DFT results

Ga6 S1 Se2 Te3, isolated sheet by LDA (remark: doubtful: the cell and its end members may not have kept one structure) => energy of mixing from Ga2TeSe and Ga2TeS as such sheets -2.105 meV/atom
Ga6 S2 Se1 Te3, isolated sheet by PBE => energy of mixing from Ga2TeSe and Ga2TeS as such sheets 0.701 meV/atom